Calculated properties

## BaAu2GeTe2S2 (space group C2)
r2SCAN meta-GGA results
band gap Eg neglecting spin-orbit coupling (r2SCAN): 0.93 eV

## alpha-indium(III) iodate
r2SCAN meta-GGA results
shear elastic modulus: 14.3 GPa
E: 36.7 GPa
Poisson's coefficient ν: 0.28
ρ: 5.01 g/cm³
bulk modulus: 24.6 GPa
universal elastic anisotropy (AU): 1.6

## C24H30N2O6 (space group P1)
r2SCAN + spin-orbit coupling results
spin-splitting energy ΔE (VB): 0.00 meV
conduction-electron spin splitting: 0.00 meV

## CoNi2Pt3 (space group Cmmm)
r2SCAN meta-GGA results
density of states at the Fermi level with spin-orbit coupling: 0.94 per eV per atom
cohesion energy calculated with SO coupling: 4.99 eV/atom

## K2CoPt2O6 (space group C2/m)
r2SCAN+U shifted to the HSE06 gap results
direct absorption onset at α = 1 μm⁻¹: 3.36 eV
calculated absorption threshold measured from the band-gap energy: 0.25 eV
direct absorption onset at α = 10 μm⁻¹: 3.78 eV
direct absorption coefficient at 589 nm: 0.00 per μm
theoretical maximum power conversion efficiency of a 0.5 μm thick solar cell from direct absorption: 1.8 %

## NbMnGe (space group P-62m)
r2SCAN meta-GGA results
CIE 1976 lightness: 76
CIELAB a* (+ red, − green): 2
b*: 2
CIE 1976 a,b chroma: 3

## CaNi2Ga2 (space group P4/nmm)
r2SCAN meta-GGA results
DOS at the Fermi level: 0.60 per eV per atom

## BaCaCu2 (space group Amm2)
r2SCAN meta-GGA results
Vzz(Ba): 3.06 ×10²¹ V/m²
EFG asymmetry (Ba): 0.05
absolute value of the nuclear quadrupole coupling constant of barium: 17.4 MHz
highest-frequency Ba NQR line: 8.72 MHz
Vzz(Ca): 2.23 ×10²¹ V/m²
EFG asymmetry (Ca): 0.46

## GdNpO4 (space group P4/mmm)
r2SCAN meta-GGA results
gadolinium site moment: 6.87 μ_B
neptunium site moment: 1.94 μ_B
oxygen site moment: -0.05 μ_B

## V2CoIr2CuAl2 (space group P-4m2)
r2SCAN meta-GGA results
ε2^inter(0.5 eV): 13
ε2^inter(0.75 eV): 27
ε2^inter(1 eV): 39
ε2^inter(1.25 eV): 41
ε2^inter(1.5 eV): 28
ε2^inter(2 eV): 15

## Mg6GaBi (space group Amm2)
r2SCAN meta-GGA results
cell volume per atom: 23 Å3/atom

## zirconium monosulfide (space group I4_1md)
r2SCAN meta-GGA results
energy separation between the two highest valence bands: 1.51 eV

## Rh2IrAl (space group I4/mmm)
r2SCAN meta-GGA results
Vzz(Rh): 3.16 ×10²¹ V/m²
EFG asymmetry (Rh): 0.00
Vzz(Al): 0.17 ×10²¹ V/m²
EFG asymmetry (Al): 0.00
absolute value of the nuclear quadrupole coupling constant of aluminum: 0.588 MHz
highest-frequency Al NQR line: 0.176 MHz

## Zr15N16 (space group P-1)
r2SCAN meta-GGA results
second-order elastic constant C45: -15.9 GPa
second-order elastic constant C46: 6.0 GPa
second-order elastic constant C56: -11.8 GPa

## BaCuCmTe3 (space group Cmcm)
r2SCAN+rVV10 results
mean energy of filled Cm 5f states referenced to the top of the valence band: -3.51 eV
number of electrons in occupied 5s states per Te atom: 1.7
tellurium 5s band centre (filled states only, valence band top at zero): -10.86 eV
number of electrons in occupied 5p states per Te atom: 4.8
tellurium 5p band centre (filled states only, valence band top at zero): -2.49 eV

## Cu2Cr3HfSe8 (space group R-3m)
r2SCAN meta-GGA results
number of electrons in occupied 3d states per Cu atom: 9.7
occupied Cu 3d band center relative to the Fermi level: -2.01 eV
number of electrons in occupied 3d states per Cr atom: 4.7
occupied Cr 3d band center relative to the Fermi level: -2.16 eV
number of electrons in occupied 5d states per Hf atom: 2.6
number of electrons in occupied 4p states per Se atom: 4.6

## ScCu6Ga4 (space group P-6m2)
r2SCAN meta-GGA results
Vzz(Sc): -1.19 ×10²¹ V/m²
EFG asymmetry (Sc): 0.00
absolute value of the nuclear quadrupole coupling constant of scandium: 6.31 MHz
highest-frequency Sc NQR line: 1.35 MHz

## CsRb2CeCl6 (space group P2_1/c)
r2SCAN+U results
shortest Ce–Cl bond length: 2.76 Å
shortest Rb–Cl bond length: 3.28 Å
shortest Cs–Cl bond length: 3.34 Å

## Sr2PtAgSn2 (space group Pmc2_1)
r2SCAN meta-GGA results
ε2^inter(3 eV): 9.4
ε2^inter(5 eV): 5.1

## LaCuAs (space group P63/mmc)
r2SCAN meta-GGA results
CIE 1976 lightness: 73
CIELAB a* (+ red, − green): -2
b*: 9
CIE 1976 a,b chroma: 9

## Sc4Bi3Sb (space group P2/c)
r2SCAN+rVV10 results
DOS at the Fermi level: 0.15 per eV per atom

## Gd2Ni2Cu (space group Immm)
r2SCAN meta-GGA results
worst-axis ρ0λ: 17.5 ×10⁻¹⁶ Ω m²
spin polarization of the current: -11 %

## Ba3Fe2HfO9 (space group P-3m1)
r2SCAN+U results
bare plasma frequency ωpl: 1.30 eV
root mean square (RMS) electron velocity on the Fermi surface: 3.06 ×10⁵ m/s
ρλ: 98.5 ×10⁻¹⁶ Ω m²
min. plasma freq.: 1.23 eV
maximum plasma frequency: 1.34 eV
ρλ product along the best axis: 93.8 ×10⁻¹⁶ Ω m²

## ordered Ba0.5Sr1.5Au (space group C2/m)
r2SCAN meta-GGA results
second-order elastic constant C11: 27.5 GPa
second-order elastic constant C12: 18.0 GPa
second-order elastic constant C13: 13.3 GPa
second-order elastic constant C22: 36.2 GPa
second-order elastic constant C23: 13.6 GPa
second-order elastic constant C33: 26.7 GPa